- zinc-blende gallium phosphide, Pt replacing Ga, charge +1, spin 1, about Cs symmetry, nucleus: Pt with 4 P at 2.31 to 2.34 Å, part of the defect and with the most spin: DD-PBE0 on HSE06 geometries (remark: transition-metal guests' couplings missed their lab check; the ground state is unsure; much of the isotropic part may be the PAW potential's error; the orbital term is left out, and may be large) average of the three principal values of the ¹⁹⁵Pt hyperfine tensor -408 MHz